Computed values

Al2Hf3ZrC2 (P3m1) (cell parameters taken from ZrNb3Al2C2) was studied in PBEsol, where its calculated band gap equals 0.00 eV.
Within vdW-DF3-opt1, CaPdTe (P-6m2) (on the lattice of SrPdTe) is found to have a calculated band gap of 0.00 eV.